Calculated properties

Q: What does r2SCAN give for an H atom (neighbours In at 1.86 Å (which has 6 O), In at 2.11 Å (3 O); nearest O at 2.47 and 2.62 Å) at an O vacancy holding one H (charge -1; as H on metal; the missing O was bonded to 2 In and 1 Ga; nearest metals In at 1.4 Å, In at 1.9 Å, Ga at 2.2 Å, In at 3.4 Å and In at 3.4 Å) in In-Ga-O in the amorphous phase (In:Ga at. ratio 2:1) (remark: such values missed their lab check, which had only other elements; a learned potential made the glass; metals trap two of the electrons, and in HSE06 such forms are almost never as stable as charge +1)?
A: The quadrupole coupling C_Q of ²H is 0.040 MHz and the field-gradient asymmetry η is 0.19.